Simulation summary

a single Ag adatom on Pt(111) under 3% of biaxial tension | DFT-PBEsol | d_min(adatom–Pt) at the saddle point of the lowest-energy hopping path: 2.62 Å | elevation above the unadsorbed surface's outermost atom at the activated state of the easiest hop: 2.07 Å | Bader charge at the transition state for the most favourable hop: 0.26 e | absolute Hirshfeld spin moment of the adatom at the saddle point of the easiest hop: 0.00 Bohr magnetons
hydrogen interstitial defect in a-In-Y-O, In/Y = 5/1, site-averaged value | r2SCAN + transition-state theory (remark: a learned potential made the glass; not checked against measurements; leaves out hops that are too fast for the theory, which lowers the mean) | log10(rate/s⁻¹) at T = 400 °C, Grotthuss-type proton hop from O to O with the lowest barrier, charge +1: 8.2
β-Si3N4(0001) with 6.0 NH2 and 6.0 NH per nm², band of the N-H stretch of hydrogen-bonded NH2 bonded to Hf and Si (the lower in wavenumber of 2 such; one mode per cell) at the reacting site before the step N-HfCl2(NH2)* + NH3 → N-HfCl(NH2)2* + HCl (earlier: HfCl4 binds at N-H and loses Cl as HCl, then NH3 replaces the grafted group's Cl with NH2, releasing HCl), 1.5 nm² cell | r2SCAN+rVV10 | mean bond distance of the stretching bonds: 1.034 Å | bond-projected interatomic force constant in Cartesian coordinates: 33.3 eV/Å² | hydrogen-bonded H···N separation: 2.00 Å
gaseous CoHCl, name: chlorohydridocobalt | binary-encounter-Bethe (BEB) theory on G0W0 levels//ωB97X-D3(BJ) (remark: not checked against measurements) | total electron-impact ionization cross section at the peak: 7.24 Å² | electron ionization (EI) cross-section peak energy: 80 eV
Au segregated to the Σ3(110) twist grain boundary of bcc Mo, 0.84 nm² per solute atom | DFT (r2SCAN) (remark: only its sign was checked against measurements) | Δ(2γ_int) per solute atom in the Rice-Wang model, solute in the as-cleaved position (negative = embrittling): -1.26 eV | segregation-induced change in ideal work of fracture per unit area, solute staying at its as-cleaved site: -0.24 J m⁻²
AlAs (F-43m) with S on 1.56% of the As sites (3.4×10²⁰ cm⁻³), periodic array of neutral dopants, at the undoped r2SCAN lattice, no spin-orbit coupling | LAK on r2SCAN geometries (remark: not checked against measurements) | rms electron–impurity matrix element times supercell volume at momentum transfer 1.11 Å⁻¹, 0.00 eV from the band edge: 59 eV Å³
amorphous In-Ga mixed oxide with a molar In-to-Ga ratio of 1:5, Ga atom (bonded to 4 O; 3.96 Å from the defect) at interstitial H (charge -1; as H on metal; nearest metals Ga at 1.6 Å, In at 2.0 Å, In at 3.3 Å, Ga at 3.4 Å and Ga at 3.5 Å) | HSE06 on r2SCAN geometries (remark: such values missed their lab check; a learned potential made the glass; usually not the lowest form at this charge) | NQCC C_Q for Ga-71: 28.6 MHz
amorphous In-Ga-Zn oxide (In:Ga:Zn = 5:1:6), 13 O atoms (those within 4 Å of the defect) at an O vacancy (charge 0; the missing O was bonded to 4 Zn; nearest metals Zn at 1.6 Å, Zn at 1.6 Å, Zn at 1.7 Å, Zn at 2.1 Å and Ga at 3.5 Å) | DFT (r2SCAN) (remark: not checked against measurements; a learned potential made the glass) | average initial-state O 1s BE shift vs. the same atoms in the defect-free cell: -0.09 eV
amorphous In-Zn mixed oxide with a molar In-to-Zn ratio of 2:1, O atom (bonded to 3 In and 1 Zn; 3.51 Å from the defect) at an O vacancy with one H 2.7 Å away (charge -1; as H on metal; the missing O was bonded to 3 In and 1 Zn; the metals nearest to the vacant site are In at 1.5 Å, In at 2.1 Å, Zn at 2.2 Å, In at 2.4 Å and In at 3.7 Å) | DFT (r2SCAN) (remark: not checked against measurements; a learned potential made the glass; it may ionize in a larger cell; metals trap two of the electrons, and in HSE06 such forms are almost never as stable as charge +1; without the cell's charged background, about 0.2 eV higher per unit of positive charge; with the core hole its sign may differ) | ΔEB(O 1s, initial state) with respect to the pristine-film O average: 0.04 eV | initial-state contribution to the O 1s binding energy shift, referenced to the same atom with no defect present: -0.12 eV
gaseous GaCl2(NMe3), name: dichloro(trimethylamine)gallium | G0W0@ωB97X-D3(BJ)//ωB97X-D3(BJ) (remark: not checked against measurements) | binding energy of occupied level 7, counted from the highest, with levels of like energy grouped: 11.7 eV | binding energy of occupied level 8, counted from the highest, with levels of like energy grouped: 11.7 eV | binding energy of occupied level 9, counted from the highest, with levels of like energy grouped: 12.1 eV | binding energy of occupied level 10, counted from the highest, with levels of like energy grouped: 14.0 eV | binding energy of occupied level 11, counted from the highest, with levels of like energy grouped: 14.2 eV | binding energy of occupied level 12, counted from the highest, with levels of like energy grouped: 14.4 eV
Si₀.₇₅Ge₀.₂₅ grown pseudomorphically on Si(001), Si atom (bonded to 3 Si at 2.34 to 2.43 Å; 2.1 Å from the defect's centre; 7.6 Å into the Si0.75Ge0.25 from the other interface) at a Si vacancy (charge -2; 7.6 Å into the Si0.75Ge0.25 from the interface) in a stack | r2SCAN ΔSCF on HSE06 geometries (remark: atoms' shifts narrowly missed their lab check; one small model of the interface; the frozen core made Si's shifts 12% too large in test molecules) | shift in the silicon 2p core-electron binding energy from its mean inside the pristine Si₀.₇₅Ge₀.₂₅: -0.90 eV
interstitial H defect in the near-interface region of an amorphous Al₂O₃/bixbyite In₂O₃(001) stack, 1.3 Å into bixbyite In₂O₃ from interface 2, bonded to 1 O in charge state +1 and to 1 In in charge state -1 | hybrid DFT (HSE06) (remark: one site in one model) | total spin moment in charge state +1: 0.00 Bohr magnetons | length of the shortest bond formed by the H atom, with O, charge state +1: 0.995 Å | IAO-based partial atomic charge on H at total charge +1: 0.36 e
the aqueous oxidation of the Ge-Ge bond of GeH(OH)2-GeH3 (a cluster model of germanium) by H2O2 with HCl, 3 further explicit waters, etchant at 1 mol/L, its parts already together, multistep oxidation | ωB97M-V/C-PCM//B3LYP-D4 (remark: this method missed its lab check; B3LYP-D4 and ωB97M-V disagree, so the saddle may be misplaced; probably too high, as this functional overestimates saddles with a long O-O bond; ωB97M-V's barriers for Ge and SiGe are far above those from measured etch rates) | Gibbs free energy of activation ΔG‡ at 25 °C for the greatest climb from the reactants or any previously reached minimum: 140.4 kJ mol⁻¹ | log10 of the Eyring rate constant per bond (s⁻¹) at 25 °C and 1 M preassociated etchant: -11.8
gaseous TePhCl, name: chloro(phenyl)tellurium | binary-encounter-Bethe (BEB) theory on G0W0 levels//ωB97X-D3(BJ) (remark: not checked against measurements) | total ionisation cross section σ_ion for 10 eV electrons: 0.701 Å² | total ionisation cross section σ_ion for 12 eV electrons: 2.11 Å² | total ionisation cross section σ_ion for 15 eV electrons: 5.21 Å² | total ionisation cross section σ_ion for 20 eV electrons: 10.3 Å² | total ionisation cross section σ_ion for 30 eV electrons: 17.2 Å² | total ionisation cross section σ_ion for 50 eV electrons: 22.2 Å²
first transition state in the aqueous cleavage of the Si-O bond of Si(OH)2-O in the ring Si(OH)2O(SiH2O)4 (a cluster model of SiO2) by HF with HCl, 3 further explicit waters, etchant at 1 mol/L, its parts already together, associative path; at this point: Si-F forms and H transfer | B3LYP-D4/C-PCM | internuclear distance of the scissile Si–O bond to the leaving group: 1.690 Å | imaginary frequency magnitude: 174 cm-1 | length of the forming Si–F bond: 2.116 Å | attack angle relative to the bond to the leaving group: 177 degrees
a-In–Ga–Zn–O with cation ratio In:Ga:Zn = 3:1:2, O atom (bonded to 1 In, 1 Ga and 2 Zn; 3.05 Å from the defect) at an O vacancy holding one H (charge +1; as H on metal; the missing O was bonded to 1 In and 2 Zn; nearest metals Zn at 1.9 Å, Zn at 2.0 Å, In at 2.1 Å, In at 3.3 Å and Ga at 3.4 Å) | DFT (r2SCAN) (remark: such values missed their lab check; a learned potential made the glass; the sign means little, as η is near 1) | ¹⁷O quadrupolar coupling constant C_Q: 1.94 MHz | quadrupole asymmetry parameter η: 0.97
transition state for the gas-phase protolysis reaction MoHCl₄ + H₂ → MoH₂Cl₃ + HCl, doublet-state reaction | ωB97X-D3(BJ) | length of the forming H–Cl bond: 1.63 Å | H–Cl Mayer bond order (forming bond): 0.37
Si dangling bond with three N back-bonds where Al replaces the Si, near the Si₃N₄/GaN interface on the polar faces, interface 2 between GaN (N face, (0001̄)) and amorphous Si₃N₄, 1.0 Å into the Si₃N₄ | DFT (r2SCAN) (remark: one site in one model; not checked against measurements) | passivation reaction energy (negative if exothermic) exchanging atoms with fcc Al and Si (Fermi level at mid-gap of GaN): -0.71 eV
adsorbed layer of CH₃O on Al-terminated Ni₂Al₃(101̄1), surface cell area 1.21 nm² | rev-vdW-DF2 | Φ at 0.8 adsorbates per nm²: 3.59 eV | average QTAIM (Bader) charge per adsorbate at 0.8 nm⁻²: -0.94 e | Φ at 2.5 adsorbates per nm²: 3.14 eV | average QTAIM (Bader) charge per adsorbate at 2.5 nm⁻²: -0.95 e | Φ at 4.1 adsorbates per nm²: 2.83 eV | average QTAIM (Bader) charge per adsorbate at 4.1 nm⁻²: -0.96 e
tetragonal ZrSiO₄ (I4₁/amd, No. 141), vacancy on the O sublattice complexed with H at an interstitial site (V_O–Hᵢ), charge 0, spin 1/2, about Cs symmetry, nucleus: Zr with 7 O at 2.14 to 2.29 Å, with the most spin | DD-PBE0 on HSE06 geometries (remark: not checked against measurements; this charge is never the stable one) | quadrupole interaction constant eQV_zz/h for zirconium-91: 12.9 MHz
clean Ge(111)-2×2 with adatoms, neutral Al atom on Ge's site, 1.66 nm² cell | r2SCAN+rVV10 (remark: this method missed its lab check; may include the trapping of the dopant's carrier) | segregation energy, sixth layer → adatom position, negative if favourable: -0.18 eV | segregation energy L6 → L1 (under adatom), negative = favourable: -0.03 eV | energy change on moving the atom from the sixth atomic layer to a threefold top-layer site, negative if favourable: 0.34 eV | segregation energy from the 6th to the 2nd atomic layer, negative if favorable: -0.05 eV | total-energy difference E_3rd layer − E_6th layer: -0.12 eV
F-43m AlAs with [Te_As] = 1.4×10²¹ cm⁻³ (6.25% of As sites), periodic charge-neutral doping, pristine r2SCAN lattice constants, SOC not included | TASK on r2SCAN geometries (remark: the same calculation in HSE06 missed its lab check) | calculated change in Eg on adding as many electrons to the undoped host in jellium: -0.101 eV | conductivity effective mass of the undoped host with an equal electron concentration in jellium: 0.408 m_0 | unscreened Drude plasma energy with the dopants replaced by jellium at the same free-electron density: 2.15 eV
an O vacancy with added 2 H near the interface of orthorhombic Hf0.5Zr0.5O2(100) on amorphous SiO2, 3.0 Å into the orthorhombic Hf0.5Zr0.5O2 from interface 1 | hybrid DFT (HSE06) (remark: one site in one model; the passivant doesn't stay bonded at the defect; its depth differs with its charge) | total spin moment in charge state +3: 1 Bohr magnetons | largest Hirshfeld-projected spin on any one atom, an Hf atom, charge state +3: 0.26 Bohr magnetons
otherwise clean AlSb(110), reaction H2(g) + CH3* → H* + CH4(g) (exchange with a surface group; the molecule's H atom bonds to the surface group's C atom, and the rest of the molecule stays on the surface) at a surface Al atom, a neighbouring Sb bears H, 1.61 nm² cell | RPBE//r2SCAN+rVV10 (remark: not checked against measurements) | binding energy before reaction (negative if bound): 0.05 eV | overall reaction energy, from separated reactants to separated products: -0.11 eV | E(separated products, best site found) − E(separated reactants): -0.38 eV | reaction energy to the adsorbed product state, referenced to the separated reactants, before desorption: 0.00 eV | desorption energy of the volatile product: -0.11 eV